CaSF (I4/mmm)
functional: r²SCAN
bulk/shear modulus ratio: 3.25
longitudinal speed of sound: 5.72 km/s
transverse wave speed cT: 2.67 km/s
average speed of sound: 3.01 km/s
θD: 344 K
κ_min: 0.91 W m-1 K-1

PtCa2Si3 (Fmmm)
functional: r²SCAN
bulk elastic modulus: 81 GPa

BaLi2CsBr5 (P4/mmm)
functional: r2SCAN+rVV10
effective mass of holes in the a–b plane: 1.2 m₀
mh* (∥ c): 14 m₀

Rh2FeZr3 (P4/mmm)
functional: r²SCAN
modulus of rigidity (G): 43.8 GPa
modulus of elasticity in tension: 120 GPa
Poisson's ratio (μ): 0.37
theoretical density: 8.57 g/cm3
modulus of hydrostatic compression: 153 GPa
universal anisotropy: 0.15

U2CrS6 (P21/c)
functional: r²SCAN
abs(m_spin) on Cr (SOC): 2.57 μB
abs(m_spin) on U (SOC): 1.53 μB
total spin magnetic moment with spin-orbit coupling: 5.77 μB per formula unit

4H-PbI2
functional: r2SCAN + spin-orbit coupling
SOC-induced valence-band spin splitting: 0.00 meV
spin-splitting parameter α of the valence band: 0.07 eV Å
spin-orbit-induced spin splitting in the conduction band: 0.00 meV
spin-splitting strength α in the conduction band: 0.08 eV Å

YGa2 (Imma)
functional: r²SCAN
wavelength of the dip in R(λ): 670 nm
dip reflectance: 50 %

C8H24Cl2N2Si4 (P21/c)
functional: r2SCAN+rVV10
average Bader volume per N atom: 19.3 Å³
average Bader volume per H atom: 7.3 Å³
average Bader volume per Si atom: 4.1 Å³
average Bader volume per C atom: 14.5 Å³
average Bader volume per Cl atom: 35.4 Å³